Simulation summary

| compound | symmetry | functional | formation energy from the elements [eV/atom] | measured |
|---|---|---|---|---|
| SrLuCuTe3 | Cmcm | r2SCAN+rVV10 | -1.36 | - |
| triclinic LaMnFeCrN$_{4}$ | P1 | r2SCAN | -0.78 | - |
| B-Ta$_{2}$O$_{5}$ | - | r2SCAN+rVV10 | -3.13 | Ta2O5 (β, orthorhombic): formation enthalpy = -2047.3 kJ/mol |
| monoclinic TcClF$_{3}$ | P2$_{1}$ | r2SCAN+rVV10 | -2.03 | - |
| orthorhombic CeTiGe$_{2}$ | Cmcm | r2SCAN | -0.64 | - |
| rhombohedral TiMoC$_{2}$ | R$\bar{3}$m | r2SCAN | -0.52 | - |
| trigonal Ni$_{2}$Pt$_{7}$ | P$\bar{3}$1m | r2SCAN | -0.09 | - |
| monoclinic Zr$_{2}$SiSe$_{6}$ | P2$_{1}$/m | r2SCAN+rVV10 | -1.13 | - |